1. HfZrSi₂S₂ in Imma: B3LYP (remark: doubtful: it includes the strain energy of another functional's geometry) E_mix (ref. ZrSiS and HfSiS, both P4/nmm) 3.294 meV per atom